{"formula": "IGZO (InGaZnO4)", "sg": "P2/m, #10", "case": "missing Ga atom, Ga and Zn ordered in rows, charge -3, atom: O with 1 Ga at 1.80 Å and 2 Zn at 1.89 to 1.99 Å, 2.2 Å from the defect", "xc": "HSE06 ΔSCF on r2SCAN geometries", "remark": "such values missed their lab check", "oxygen 1s core-electron binding energy minus its value at the same site in the defect-free lattice [eV]": -2.16, "O 1s core-level binding energy shift relative to the average over O sites in the perfect crystal [eV]": -1.89}
{"formula": "(0001)-oriented crystalline SiO2 (α-quartz) with 9.7 geminal surface hydroxyls per nm²", "case": "O atom (bonded to O and Si of the surface) of reacted atomic O (turned into HO2 (with OH from the slab, on Si)), surface concentration Γ = 0.70 nm⁻²", "xc": "PBEsol ΔSCF on r2SCAN+rVV10 geometries", "remark": "not checked against measurements; other products may be lower; less sure, as electrons probably drifted into a level that the hole pulls down", "XPS chemical shift of O 1s vs. O bonded to 2 H in H2O(g) [eV]": -0.71}